DFT results

We ran BEEF-vdW on a two-dimensional (2D) nanosheet of GeP (germanium phosphide) (R3m) (2 layers thick) (remark: doubtful) and found that its CBM depth below vacuum is 4.7 eV.
When the (010) surface of MnNi5 (Cmmm) (15.7 Å film) is calculated with DFT-r2SCAN (remark: doubtful), the specific surface energy is 2.5 J/m2.
We ran DFT-r2SCAN on a neutral P_As center (site 2 of 2) in ordered GaP0.25As0.75 (P-4m2) (32-atom host supercell) and found that its average nearest-neighbor outward relaxation at the defect site is -0.059 Å and its maximum displacement of a host atom from its unrelaxed position is 0.060 Å.
When Sr6TiMnSn2O14 (Amm2) is calculated with DFT-r2SCAN, the crystal density is 5.644 g/cm^3, the nearest-neighbor distance averaged over all atoms is 2.106 Å, the unit cell dimension a is 5.601 Å, the cell length b is 5.601 Å, the c lattice constant is 20.44 Å and the average distance between Mn and its 6 nearest neighbours is 1.933 Å.
We ran PET-OMat-S (machine-learned potential) on a neutral V_Zn center in lanthanum zinc telluride (La5Zn2Te) (I4/mcm) (32-atom simulation cell, with respect to the elemental phases) and found that its E_f is 1.2 eV.
When the (110) facet of intermetallic Fe2Co2Ni (I4mm) (d_slab = 6.9 Å) is calculated with DFT-PBEsol, the net spin moment is 1.9 μB/atom.
When ScSi (scandium monosilicide) (Pnma) is calculated with DFT-PBEsol, the atomic volume is 18 Å^3/atom.
We ran MACE-MPA-0 (machine-learned potential) on magnesium platinum silver oxide (Mg2PtAg3O6) (C2/m) and found that its bulk modulus B_0 is 93 GPa.